* ScMn₂Ga₅ (I4/mmm), alternating spin-up and spin-down (100) planes: r²SCAN density of states N(E) averaged over approximately E_F ± 0.4 eV 0.510 states/eV per atom, largest atomic spin magnetic moment 3.233 μB
* Ir₂Pb (Pnma): PBEsol bulk elastic modulus 185 GPa